First-principles data

According to rev-vdW-DF2, adsorbed atomic H on Si-terminated, (112)-oriented tetragonal MoSi2 predosed with N to a coverage of 7.3 × 10¹⁴ atoms/cm² (1.24 nm² surface supercell) (remark: the surface itself rearranges; the layer has a lower arrangement that the search missed; may include a further rebuilding of the surface) has a q_ads (Bader) of -0.62 e, an adsorbate-induced work function change of 0.06 eV and a highest unscaled harmonic adsorbate frequency ω_max of 2090 1/cm.
According to hybrid DFT (HSE06), tetragonal (P42/nmc) Hf0.5Zr0.5O2 with Sm on 12.5% of the cation sites and compensating vacancies on 3.12% of the O sites (stress-free, one quasi-random Hf14Zr14Sm4O62 cell) (remark: the same calculation in r2SCAN+rVV10 missed its lab check; the tetragonal cell is distorted, and is tetragonal only on average; nearer to cubic than to tetragonal) has a direction-averaged clamped-strain static permittivity of 30.0, a smallest principal value of εr^S (static) of 25.7, an intermediate principal static dielectric constant at constant strain of 30.0 and a highest principal static k value at fixed strain of 34.2.
At the PBEsol on HSE06 geometries level, the vacancy-vacancy pair (V_C–V_Si) in 3C-silicon carbide (F-43m) (3C structure, defect charge +1, electron spin 3/2, nearly C3v-symmetric) (remark: such values missed their lab check; a state with opposed spins is lower; not HSE06's ground state; not corrected for spin contamination) shows an axial ZFS DSS from the spin-spin interaction alone of 1214 MHz and an absolute value of the rhombic ZFS parameter E (spin-spin part) of 0.00 MHz.
According to rev-vdW-DF2, solid Mo(C11H19N2)3(NMe2) (C11H19N2 has SMILES CC(C)(C)c1cc(C(C)(C)C)[n-]n1) (molecular crystal, P-1, Z = 2 (primitive cell), ordered model of the disordered structure) (remark: this method missed its lab check on differences between like compounds; this functional's sublimation energies depend on the pseudopotentials) has a static-lattice sublimation energy of 167.5 kJ mol⁻¹, a heat of sublimation at 298 K (approximated as static energy − 2RT) of 162.6 kJ mol⁻¹, an energy required to separate the crystal into isolated molecules frozen at their crystal geometry of 179.3 kJ mol⁻¹ and an energy change upon gas-phase geometry optimization of a molecule extracted from the crystal of -11.8 kJ mol⁻¹.